orthorhombic Cs4Ge3S3 in Fmm2, P = 1 GPa by DFT-r2SCAN => calculated VBM–CBM gap 0.00 eV
beta-moly disilicide in P6222, +2.4% equibiaxial strain in (0001) by DFT-PBEsol (remark: doubtful: the gap is so narrow that the bands may be crossed or inverted) => calculated VBM–CBM gap 0.05 eV
AgAl5Cu in P-6m2 by DFT-PBE => calculated VBM–CBM gap 0.00 eV
Lu4O3Te3 in Cm by RPBE => calculated VBM–CBM gap 1.07 eV
tetragonal Al2LaO6Y in I-42m by DFT (LDA) => calculated VBM–CBM gap 3.60 eV
cubic CuRe3Zn4 in Im-3m, at the lattice parameters of Mn3CuZn4 by DFT (LDA) => calculated VBM–CBM gap 0.00 eV
rock-salt BaO in Fm-3m, at 4 GPa by GW (G0W0@PBE) => calculated VBM–CBM gap 3.12 eV; vs lab value: BaO (NaCl structure, Fm-3m) at ambient pressure: band gap = 3.98 eV (2 K, direct, at X)
trigonal CsMo2O8V in P-3m1, P = 8 GPa by DFT (LDA) => calculated VBM–CBM gap 0.00 eV
K2TlCrF6 in Fm-3m by DFT-PBEsol => calculated VBM–CBM gap 2.00 eV
ferroelectric LiNbO3 in R3c by PBE0@PBE => calculated VBM–CBM gap 6.15 eV; vs lab value: band gap = 4.0 eV (approximate value)
monoclinic GeHf2N4 in Pm by PBE0@PBE => calculated VBM–CBM gap 3.27 eV
CrTiCN in R3m, on the lattice of VTiCN by AM05 => calculated VBM–CBM gap 0.00 eV
tetragonal NbO6PbSr2 in P4/mmm by LAK => calculated VBM–CBM gap 0.00 eV
monoclinic Al2AsBN4 in Cm by HSE06@PBE => calculated VBM–CBM gap 1.63 eV
ordered TiSe0.25S1.75, sheet, +1.5% uniaxial strain along the shortest lattice vector by DFT-PBEsol (remark: doubtful: the gap is so narrow that the bands may be crossed or inverted) => calculated VBM–CBM gap 0.04 eV
tetragonal ordered Al0.2Sc0.8N in I4/m, +0.75% axial strain in the [001] direction by GLLB-SC => calculated VBM–CBM gap 1.67 eV